Computed values

CaNa₂O [P4/nmm] by r²SCAN => atomic volume 24 Å^3/atom
Ta₃Pb₂S₆ [R3m] by a sum over the Fermi surface (r²SCAN on LDA's structure, without spin-orbit coupling) => ρ0λ along the worst transport axis 200.4 10⁻¹⁶ Ω m², transport spin polarization (negative if minority spins dominate) 0.0 %
ZnGaSnP3 [Cc] by HSE06 => formation energy -0.3 eV per atom
calcite-type GaBO3 [R-3c] by r²SCAN => me* 0.59 m0